pair of neutral P and Sr atoms in vacuum, unrestricted formalism, lowest electronic state obtained
functional: scalar-relativistic r2SCAN
twice the total spin projection (2S_z) at 0.2 Å: 1
twice the total spin projection (2S_z) at 0.25 Å: 1
twice the total spin projection (2S_z) at 0.3 Å: 1
twice the total spin projection (2S_z) at 0.35 Å: 1
twice the total spin projection (2S_z) at 0.4 Å: 1
twice the total spin projection (2S_z) at 0.45 Å: 1

an isolated pair of neutral K and Rh atoms, lowest electronic state found, spin-unrestricted
functional: scalar-relativistic MP2
remark: unlike r2SCAN's
twice the total spin projection (2S_z) at 0.4 Å: 0.00